Calculated properties

r2SCAN ΔSCF on r2SCAN+rVV10 geometries predicts that a C atom (in CH2; bonded to 2 H, and to 2 Ge of the surface) of reacted CH2 (inserted into a surface Ge-Ge bond) on adsorbate-free Ge(100) with buckled Ge-Ge dimers in a p(2×2) arrangement (at a coverage of 0.78/nm²) (remark: other products may be lower) has a C 1s binding energy (referenced to the vacuum level of the adsorbate-free surface, calibrated to one measured line) of 288.32 eV.
HSE06 ΔSCF on r2SCAN+rVV10 geometries predicts that a C atom (in C4F5; bonded to 2 C, and to O of the surface) of reacted hexafluorobutadiene (split into C4F5 (on Hf and O) and F (on Hf)) on F-terminated monoclinic HfO$_{2}$(001) (7.6 bridging F/nm²) (at a coverage of 0.95/nm²) (remark: its lab check passed, but had no case like this; one of several forms of this termination; the surface is metastable, as it has a lower form; other products may be lower) has a C 1s binding energy (referenced to the vacuum level of the adsorbate-free surface, calibrated to one measured line) of 292.87 eV.
r2SCAN ΔSCF on r2SCAN+rVV10 geometries gives a C atom (in a molecule with no bond to the surface; bonded to 2 H, C and Ru) of intact adsorbed RuCpEt(CO)2 on α-cristobalite SiO$_{2}$(101) surface with 4.9 single silanol groups per nm² (at a coverage of 0.61/nm²) (remark: its lab check passed, but had no case like this) a C 1s binding energy (referenced to the vacuum level of the adsorbate-free surface, calibrated to one measured line) of 289.67 eV.
PBEsol ΔSCF on r2SCAN+rVV10 geometries gives a C atom (bonded to 3 H and N; C-N 1.49 Å; one of 7 alike) of intact adsorbed Sn(NMe2)4 on bare β-Si3N4(0001) (coverage 0.67 per nm²) (remark: its lab check passed, but had no case like this; the surface is metastable, as it has a lower form) a C 1s binding energy (referenced to the vacuum level of the adsorbate-free surface, calibrated to one measured line) of 291.47 eV.
PBEsol ΔSCF on r2SCAN+rVV10 geometries predicts that a C atom (in CH3O3S; bonded to 3 H and S) of the adsorbed product of the step OH* + MeSO3H → O3SMe* + H2O on hydroxyl-terminated beta-Ga$_{2}$O$_{3}$ (010) surface carrying 5.8 OH/nm² at terminal sites and 5.8 OH/nm² at bridging sites (at a coverage of 0.73/nm²) (remark: its lab check passed, but had no case like this; the product may have lower forms) has a C 1s binding energy (referenced to the vacuum level of the adsorbate-free surface, calibrated to one measured line) of 290.60 eV.
PBEsol ΔSCF on r2SCAN+rVV10 geometries gives a C atom (bonded to 2 F and C; C-F 1.30 Å, C-C 1.33 Å) of intact adsorbed hexafluorobutadiene on Al$_{2}$O$_{3}$ (amorphous, 7.2 surface F per nm²) (at a coverage of 0.90/nm²) (remark: its lab check passed, but had no case like this; one small patch, and a learned potential made the glass; the surface is metastable, as it has a lower form) a C 1s binding energy (referenced to the vacuum level of the adsorbate-free surface, calibrated to one measured line) of 296.65 eV.